First-principles data

Within rev-vdW-DF2, the reaction Ir(cod)(Cp)* + O* → Ir(cyclo[CCH2CH2CHCHCH2CH2CH])(Cp)* + OH* on Ir(111) precovered with 7.4 O per nm² (1.61 nm² cell, cod: 1,5-cyclooctadiene) (remark: the barrier may be too high, as the path starts above the reactants' lowest state) is found to have a C-H distance in the transition state (breaking bond) of 1.38 Å, a H-O distance in the transition state (forming bond) of 1.18 Å, a magnitude of the transition state's imaginary frequency (rigid slab) of 879 cm-1, a net Bader charge on the adsorbate in the transition state of 0.09 e and a zero-point correction to the forward barrier of -0.16 eV.
Within rev-vdW-DF2, the dissociation of adsorbed HCOOH into adsorbed COOH and H on Ru(0001) with 1.9 preadsorbed Cp ligands per nm² (1.59 nm² surface supercell) is found to have a C-H distance in the transition state (breaking bond) of 1.40 Å, a magnitude of the transition state's imaginary frequency (rigid slab) of 532 cm-1, a net Bader charge on the adsorbate in the transition state of -0.64 e and a zero-point correction to the forward barrier of -0.12 eV.
the reaction Rh(C2H4)2(acac)* → Rh(CH3C(O)CHC(CH2)O)(C2H4)2* + H* on Rh(211) precovered with 1.7 acac per nm² (1.78 nm² cell, acac: acetylacetonate) was studied in rev-vdW-DF2, where its C-H distance in the transition state (breaking bond) equals 1.44 Å, its magnitude of the transition state's imaginary frequency (rigid slab) equals 622 cm-1, its net Bader charge on the adsorbate in the transition state equals -0.17 e and its zero-point correction to the forward barrier equals -0.15 eV.
Within rev-vdW-DF2, the reaction Mo(C6H6)2* → Mo(cyclo[CCHCHCHCHCH])(C6H6)* + H* on Mo(321) precovered with 10.8 NH per nm² (1.67 nm² cell) is found to have a C-H distance in the transition state (breaking bond) of 1.50 Å, a magnitude of the transition state's imaginary frequency (rigid slab) of 881 cm-1, a net Bader charge on the adsorbate in the transition state of -0.40 e and a zero-point correction to the forward barrier of -0.17 eV.